DFT results

We ran PBEsol on the (010) surface of Ta10Nb3 (P-1) (5.4 Å film) and found that its surface energy is 3.03 J/m2.

We ran r²SCAN+rVV10 on a (11-20)-oriented MoScO2 surface (R-3m, #166) (6.0 Å thick film) and found that its surface energy is 0.59 J/m2.

When a substitutional bismuth impurity at the antimony site (Bi_Sb) (6-fold site) in kagome metal potassium vanadium antimonide (site fraction 1/15) is calculated with r²SCAN+rVV10, the density of states within about 0.4 eV of the Fermi level is 0.582 states/eV per atom.

We ran r2SCAN on PbRh8Ge5Si2 (P1, #1) (short dopant–dopant distance) and found that its density of states within about 0.4 eV of the Fermi level is 0.363 states/eV per atom.

When Mn2MgCl6 (C2/m, #12) is calculated with r²SCAN+rVV10 (remark: not the ground state), the mean spacing of the layers is 5.822 Å.

When PdRb2Cl3I (Amm2, #38) is calculated with PBEsol, the formation energy is -1.36 eV/atom.

When a substitutional cadmium impurity at the copper site (Cd_Cu) (4-fold site) in paramelaconite (Cu4O3) (site fraction 1/16) is calculated with SevenNet-l3i5 (machine-learned potential), the substitution energy is -0.50 eV.

We ran HISS on a neutral vacancy on the selenium sublattice (V_Se) in a sheet of MgCaP2Se6 (30-atom simulation cell) (remark: doubtful) and found that its electron affinity is 3.70 eV.

We ran SevenNet-0 (machine-learned potential) on Sn5SrTe6 (C2/m, #12) and found that its shear modulus (Hill average) is 20.49 GPa, its Young's modulus (Hill average) is 51.99 GPa, its Poisson's ratio (Hill average) is 0.269, its longitudinal speed of sound in a polycrystal is 3.324 km/s, its transverse speed of sound in a polycrystal is 1.870 km/s and its elastic Debye temperature is 190.9 K.

When a neutral Ca vacancy (next to 4 Au and 3 Ga) in Ca4AuGa3 (Pmm2) (32-atom cell) is calculated with r²SCAN+rVV10+SOC, the density of states within about 0.4 eV of the Fermi level is 0.523 states/eV per atom.

When AlGaIr2Zr2 (Amm2, #38) is calculated with PBEsol (remark: doubtful: it relaxed to a cell whose proportions differ from the given one's by over 8%), the density of states within about 0.4 eV of the Fermi level is 0.627 states/eV per atom.

When Au2RbPSe4 (I222, #23) is calculated with PBEsol, the formation energy is -0.32 eV/atom.

In the lab, BaTiO3 (P4mm) shows a band gap of 3.3 eV (n-type). When a substitutional ruthenium impurity at the titanium site (Ru_Ti) in orthorhombic perovskite barium titanate (site fraction 1/6) is calculated with DD-RSH-CAM (remark: doubtful), the calculated widest gap near the Fermi level is 2.277 eV and the calculated gap between filled and empty levels is 2.277 eV.

We ran r2SCAN on a (11-20)-oriented Zr2NaAsTe2 surface (R-3m, #166) (5.9 Å thick film) and found that its surface energy is 0.82 J/m2.

We ran HSE06 on Ni5Ca (P6/mmm, #191) and found that its density of states within about 0.4 eV of the Fermi level is 0.447 states/eV per atom, its spin polarisation near the Fermi level is -50.53 % and its largest spin moment on one atom is 0.719 μB.

When SnBiSbTe4 (P2/m) is calculated with HSE06, the calculated band gap is 0.66 eV.